First-principles data

Calculations on BCoNSc in P4/nmm with DFT-r2SCAN yield a bulk resistivity times mean free path along the axis where the product is largest of 28.2 ×10⁻¹⁶ Ω m² and a transport spin polarization of -2 %.